First-principles data

DFT-PBEsol run on La4Fe2Zn2BC in I4/mmm (remark: without LO-TO splitting) finished: highest-frequency Γ mode without LO–TO splitting = 723 cm-1